r2SCAN+rVV10 run on a-La2O3, one He atom, static, min.-energy site, 1 cell, d(center–nearest atom) = 0.63 Å in pristine glass, min. contact d(He···La) = 2.69 Å (remark: a learned potential made the glass; bonds of the glass change; counted from a lower form of the glass) finished: QTAIM charge of He = -0.04 e, greatest distance moved by any atom of the glass = 2.29 Å, host strain energy = 0.02 eV